Crystal	Symmetry	System	Theory	Remark	Result	experiment
CrAs2	Pnn2	at 2.5 GPa	r2SCAN	-	net moment 0.0 μB per atom	-
C7H10O5	P1	at 2 GPa	MACE-MPA-0+D3(BJ) (machine-learned potential)	doubtful: it relaxed to a cell whose proportions differ from the given one's by over 8%; without LO-TO splitting	top optical phonon 3205 cm⁻¹	-
tetragonal BaCrS2	P4/nmm	+3% biaxial strain in the (001) plane, other dimensions held	TM	-	net moment 1.0 μB per atom	-
tetragonal UFe4Si4	I4/m	+3.6% biaxial strain in the (001) plane	MS0	not the ground state	density of states within about 0.2 eV of the Fermi level 0.631 states/eV per atom; spin polarisation near the Fermi level 48.73 %; largest spin moment on one atom 2.269 μB	-
monoclinic Ca2LuSbO6	C2/m	-	mBJ	-	computed band gap 5.2 eV	-
trigonal Pb3SSe2	P-3m1	-	r2SCAN	-	energy of formation -0.7 eV per atom	-
Ta2Re4W	C2/m	-	HSE12s	-	computed band gap 0.0 eV	-
Zr4RuRh	P4/mmm	-	MS-B86bl	-	density of states within about 0.2 eV of the Fermi level 0.778 states/eV per atom	-
orthorhombic BaMn2NP	Cmcm	at 7.5 GPa	PBEsol	not the ground state	lattice constant a 4.022 Å; lattice constant b 10.45 Å; lattice constant c 6.550 Å; density 7.051 g/cm³; mean distance to the nearest neighbour 2.070 Å; shortest distance from N to its first shell of neighbours 1.789 Å	-
SrCaCu2Al6	Amm2	-	PET-OMat-S (machine-learned potential)	-	shear modulus (Hill average) 33.12 GPa; Young's modulus (Hill average) 84.33 GPa; Poisson's ratio (Hill average) 0.273; longitudinal speed of sound in a polycrystal 5.518 km/s; transverse speed of sound in a polycrystal 3.082 km/s; elastic Debye temperature 377.3 K	-
C3Cl3N3	C2/c	at 2 GPa	r2SCAN+D3(BJ)	-	mean electron mass 2.17 electron masses	-
triclinic C10H12O8	P-1	-	r2SCAN+D3(BJ)	doubtful	hole mass (harmonic mean over directions) 5.566 m_e	-
trigonal In5GaAs6	P3m1	-	PBEsol	-	volume 27 Å³ per atom	-
tetragonal Fe3B	I-42m	-3% biaxial strain in the (001) plane	PBEsol	-	lattice constant a 8.176 Å; lattice constant c 4.235 Å; density 8.369 g/cm³; mean distance to the nearest neighbour 2.065 Å; shortest distance from B to its first shell of neighbours 2.046 Å; longest distance from B to its first shell of neighbours 2.180 Å	unstrained Fe3B (phase not stated): density = 7.383 g/cm³ (X-ray)
monoclinic Cu2ZnSnS3Se	Cc	+3% biaxial strain in the (001) plane, other dimensions held	PET-MAD-S 1.6 (machine-learned potential)	-	energy relative to the unstrained cell 16.05 meV/atom; mean in-plane stress, positive in tension 3.862 GPa	-
NbTa3Co7Cu	P3m1	+4.5% shear strain between [1-100] and [0001]	PBEsol+DMFT	-	largest lasting moment of a d shell in the paramagnet 0.351 μB; largest instantaneous moment of a d shell 1.754 μB; mass enhancement of the quasiparticles 1.373	-
cubic NaIn3	Pm-3m	-	PBEsol	-	Poisson's ratio (Hill average) 0.309; longitudinal speed of sound in a polycrystal 2.989 km/s; transverse speed of sound in a polycrystal 1.571 km/s; elastic Debye temperature 179.8 K	-
Co3Rh3Pt2	Pmm2	-	WC	-	net moment 1.0 μB per atom	-
cubic TiRh2Ga	Fm-3m	-	SevenNet-0 (machine-learned potential)	doubtful: the cell is unstable against strain in DFT	shear modulus (Hill average) 26.08 GPa; Young's modulus (Hill average) 74.88 GPa; elastic constant C11 202.8 GPa; elastic constant C12 189.2 GPa; elastic constant C44 58.22 GPa; Poisson's ratio (Hill average) 0.436	-
triclinic C7H6ClN3O4S2	P1	+1.5% biaxial strain in the (001) plane, other dimensions held	rVV10	-	energy relative to the unstrained cell 0.603 meV/atom; mean in-plane stress, positive in tension 0.561 GPa	-
tetragonal CaTiO3	P4mm	-	rev-vdW-DF2	-	computed smallest direct gap 2.768 eV	CaTiO3 (orthorhombic perovskite, Pnma): smallest direct gap = 3.5 eV (Gamma-Gamma, approximate)
diamond (C)	-	-	r2SCAN	-	Poisson's ratio (Hill average) 0.068; Vickers hardness (empirical estimate) 82.52 GPa; longitudinal speed of sound in a polycrystal 18.29 km/s; transverse speed of sound in a polycrystal 12.45 km/s; elastic Debye temperature 2268 K	Poisson's ratio = 0.07 (diamond, indenter), microindentation hardness = 8000 kgf/mm² (diamond, 50 g load), longitudinal speed of sound = 18.3 km/s (diamond, average longitudinal velocity), transverse speed of sound = 12.8 km/s (diamond), Debye temperature = 1860 K (diamond, 3-layer polytype, calorimetric, fitted where Cm = half of 3R)
TiPt6Sn	P4/mmm	-	vdW-DF	-	energy of formation -0.6 eV per atom	-
orthorhombic RuCoNiSi6	Imm2	at 3 GPa	PBEsol	-	volume 13 Å³ per atom	-
trigonal BaNaAlF6	P312	at 1.5 GPa	HSE06	-	computed band gap 9.0 eV	-
Au	Fm-3m	-1.5% biaxial strain in the (111) plane	PBEsol	-	computed band gap 0.0 eV	unstrained Au (Fm-3m): band gap = 0 eV (a metal, no gap)
BaAuAlF6	P312	at 1.5 GPa	r2SCAN	-	computed band gap 1.9 eV	-
rhombohedral ZnMn2TiO6	R3	+1.5% biaxial strain in the (0001) plane	r2SCAN+rVV10	-	volume 10 Å³ per atom	-
orthorhombic Ta3SnSi	Cmmm	-	r2SCAN	-	volume 18 Å³ per atom	-
rhombohedral CaMnCl6	R-3	-	r2SCAN	-	volume 24 Å³ per atom	-
tetragonal Co5Al4Ge	P4/mmm	-	HISS	-	net moment 0.4 μB per atom	-
trigonal TiPt2Se3Te3	P3m1	-	r2SCAN+rVV10	-	density of states within about 0.2 eV of the Fermi level 0.264 states/eV per atom	-